Simulation summary

Formula, Space group, Functional, Result
Ni5GaSe8, F-43m, DFT (r2SCAN), "electrons per atom (filled shells, Ni 3d) 8.6; band centre from the Fermi level (filled shells, Ni 3d) -2.60 eV; electrons per atom (filled shells, Ga 4s) 1.1; band centre from the Fermi level (filled shells, Ga 4s) -8.04 eV; electrons per atom (filled shells, Ga 4p) 1.8; electrons per atom (filled shells, Se 4p) 4.5"
tetragonal Fe4Ga, I4/m, DFT (r2SCAN), "electrons per atom (filled shells, Fe 3d) 6.8; band centre from the Fermi level (filled shells, Fe 3d) -2.63 eV; electrons per atom (filled shells, Ga 4s) 1.3; band centre from the Fermi level (filled shells, Ga 4s) -7.78 eV; electrons per atom (filled shells, Ga 4p) 2.9; band centre from the Fermi level (filled shells, Ga 4p) -3.96 eV"